First-principles data

1. Ni3Bi2Se2 in C2/m, DFT structure at the r2SCAN level, a axis longest and c shortest: PBEsol + Boltzmann transport with a constant mean free path (remark: the same calculation in r2SCAN missed its lab check) 295 K Hall concentration (unsigned, from the mean Hall coefficient) 21.8 ×10²² cm⁻³, carrier Hall mobility normalised to a mean free path of 1 nm at 295 K 0.129 cm2/V·s
2. NbRh in P2/m, r2SCAN structure, axes b < a < c: LAK + Boltzmann transport with a constant mean free path (remark: the same calculation in r2SCAN missed its lab check; the lattice has imaginary phonons at 295 K in one or more functionals) 295 K Hall concentration (unsigned, from the mean Hall coefficient) 9.79 ×10²² cm⁻³, carrier Hall mobility normalised to a mean free path of 1 nm at 295 K 0.812 cm2/V·s
3. LuNi4B in P6/mmm, crystal structure from r2SCAN: r2SCAN + Boltzmann transport with a constant mean free path (remark: this method missed its lab check; the bands' parts of the mean Hall coefficient nearly cancel, so unequal scattering could change even its sign; so anisotropic that a polycrystal's value can lie far from the mean) 295 K Hall concentration (unsigned, from the mean Hall coefficient) 36.7 ×10²² cm⁻³, carrier Hall mobility normalised to a mean free path of 1 nm at 295 K 0.114 cm2/V·s
4. LiNi2Sn in Fm-3m, r2SCAN structure: HSE06 + Boltzmann transport with a constant mean free path (remark: the same calculation in r2SCAN missed its lab check; the lattice has imaginary phonons at 295 K in one or more functionals) 295 K Hall concentration (unsigned, from the mean Hall coefficient) 65.9 ×10²² cm⁻³, carrier Hall mobility normalised to a mean free path of 1 nm at 295 K 0.129 cm2/V·s
5. Ni2Ga in P6_3/mmc, crystal structure from r2SCAN: LAK + Boltzmann transport with a constant mean free path (remark: the same calculation in r2SCAN missed its lab check; the lattice has imaginary phonons at 295 K in one or more functionals; so anisotropic that a polycrystal's value can lie far from the mean) 295 K Hall concentration (unsigned, from the mean Hall coefficient) 18.9 ×10²² cm⁻³, carrier Hall mobility normalised to a mean free path of 1 nm at 295 K 0.282 cm2/V·s
6. monoclinic Nb6C5 in C2/m, r2SCAN structure, axes c < a < b: HSE06 + Boltzmann transport with a constant mean free path (remark: the same calculation in r2SCAN missed its lab check) 295 K Hall concentration (unsigned, from the mean Hall coefficient) 2.12 ×10²² cm⁻³, carrier Hall mobility normalised to a mean free path of 1 nm at 295 K 1.77 cm2/V·s
7. Nb5Ga13 in Cmmm, r2SCAN structure, axes c < a < b: HSE06 + Boltzmann transport with a constant mean free path (remark: the same calculation in r2SCAN missed its lab check; so anisotropic that a polycrystal's value can lie far from the mean) 295 K Hall concentration (unsigned, from the mean Hall coefficient) 0.780 ×10²² cm⁻³, carrier Hall mobility normalised to a mean free path of 1 nm at 295 K 2.82 cm2/V·s
8. LuPt2Si2 in I4/mmm, crystal structure from r2SCAN: r2SCAN with spin–orbit coupling + Boltzmann transport with a constant mean free path (remark: the same calculation in r2SCAN missed its lab check) 295 K Hall concentration (unsigned, from the mean Hall coefficient) 3.65 ×10²² cm⁻³, carrier Hall mobility normalised to a mean free path of 1 nm at 295 K 1.40 cm2/V·s